First-principles data

compound  case  method  remark  cumulative average reaction energy up to this coverage, starting from zero [eV]
initially bare Si(100), with buckled dimers (p(2×2)), after adsorbing 10.2 I per nm²  reaction HI(g) → I(surface) + 1/2 H2(g), 1.18 nm² cell  HSE06//r2SCAN+rVV10  r2SCAN+rVV10 missed its lab check on metals; a rebuilt layer, which a real surface needn't reach  -0.96
Ge(111), each top Ge atom capped by one Cl, after adsorption of 1.6 Cl nm⁻²  reaction HCl(g) → Cl(surface) + 1/2 H2(g), 1.25 nm² supercell  r2SCAN+rVV10  this method missed its lab check on metals; a rebuilt layer, which a real surface needn't reach  0.38